First-principles data

With CCSD(T) (Psi4, basis: cc-pV(T+d)Z), we obtain for the oxidative addition of the Cl2HSi–Cl bond to SiH2 a ΔrE of -203.36 kJ mol⁻¹.
With MP2 (Psi4, basis: jun-cc-pV(Q+d)Z), we obtain for the insertion of SiH2 into H3Si-SiH3 a ΔrE of -241.48 kJ mol⁻¹.
With CCSD(T) (PySCF, basis: cc-pV(T+d)Z), we obtain for the insertion of Al(OH) into H3Si-SiH3 a ΔrE of -63.91 kJ mol⁻¹.
Calculations on the oxidative addition of the ClH2Si–Cl bond to BF with MP2 (Psi4, basis: jun-cc-pV(Q+d)Z) yield a ΔrE of -178.45 kJ mol⁻¹.